DFT results

Crystal & Symmetry & Case & Method & Remark & Result \\
\hline
zinc-blende BP & F-43m & interstitial Ti, charge +1, 3 unpaired electrons, no free-carrier scattering, 1e20 defects/cm³ & r²SCAN + T-matrix and Boltzmann transport & this method missed its lab check on dopants that give free carriers; leaves out scattering by the defect's spin or reorientation & average phonon-defect scattering rate at 1.5 THz 0.13 ns⁻¹; average phonon-defect scattering rate at 2 THz 0.41 ns⁻¹; average phonon-defect scattering rate at 3 THz 2.3 ns⁻¹; average phonon-defect scattering rate at 4 THz 8.3 ns⁻¹; average phonon-defect scattering rate at 6 THz 68 ns⁻¹; average phonon-defect scattering rate at 8 THz 210 ns⁻¹ \\
Ge-Ge bond cleavage in Ge(OH)₂F-GeH₃ (a cluster model of germanium) by OH⁻ in aqueous solution & - & 3 additional explicit H₂O, etchant at 1 mol L⁻¹, associative reaction path & ωB97M-V/SMD//B3LYP-D4 & this method missed its lab check & G(reactant complex) − G(separated reactants) at 25 °C 0.3 kJ mol⁻¹; Gibbs activation energy ΔG‡ of TS1 measured from the separate reactants (2 H transfers with formation of the Ge-O bond, 25 °C) 20.3 kJ mol⁻¹; G_rel of the 1st intermediate (adduct, T = 25 °C, referenced to separated reactants) -17.7 kJ mol⁻¹; Gibbs free energy of TS2 (Ge–Ge bond cleavage) relative to the separated reactants at 25 °C 72.1 kJ mol⁻¹; ΔG(IM2) relative to isolated reactants (bond cleaved, new group on central atom, T = 25 °C) 64.6 kJ mol⁻¹; free energy of the Ge–O bond-forming transition state TS3 relative to the isolated reactants at 25 °C 66.8 kJ mol⁻¹ \\